Calculated properties

Q: What does r2SCAN meta-GGA give for rhombohedral magnesium zirconate (R3c) (temperature: 300 K)?
A: The frequency below which heat is carried (50%) is 77 cm-1 and the frequency below which heat is carried (90%) is 182 cm-1.

Q: What does r2SCAN meta-GGA give for 2H-LiNbS2 (P63/mmc) (at 600 K)?
A: The frequency below which heat is carried (50%) is 132 cm-1 and the frequency below which heat is carried (90%) is 175 cm-1.

Task: estimate the r2SCAN meta-GGA result for orthorhombic calcium platinum oxide CaPt$_{3}$O$_{6}$ (Cmmm) (temperature: 600 K).
Answer: frequency below which heat is carried (50%) 75 cm-1 and frequency below which heat is carried (90%) 184 cm-1

Task: estimate the r2SCAN meta-GGA result for monoclinic yttrium scandium tungsten nitride YScW$_{2}$N$_{6}$ (C2/c) (temperature: 600 K).
Answer: frequency below which heat is carried (50%) 50 cm-1 and frequency below which heat is carried (90%) 162 cm-1

Task: estimate the r²SCAN+rVV10 result for BaLaAgTe2S (Cmcm) (at 600 K).
Answer: frequency below which heat is carried (50%) 35 cm-1 and frequency below which heat is carried (90%) 90 cm-1

Task: estimate the r²SCAN+U result for monoclinic FeAlO(PO$_{4}$) (P2$_{1}$/c) (temperature: 600 K).
Answer: frequency below which heat is carried (50%) 58 cm-1 and frequency below which heat is carried (90%) 196 cm-1

Task: estimate the r2SCAN meta-GGA result for monoclinic Mg$_{3}$PtO$_{2}$(BO$_{3}$)$_{2}$ (C2/m) (temperature: 300 K).
Answer: frequency below which heat is carried (50%) 113 cm-1 and frequency below which heat is carried (90%) 245 cm-1

Q: What does r2SCAN meta-GGA give for trigonal Ba$_{3}$P$_{6}$O$_{6}$N$_{8}$ (P$\bar{3}$) (temperature: 600 K)?
A: The frequency below which heat is carried (50%) is 70 cm-1 and the frequency below which heat is carried (90%) is 545 cm-1.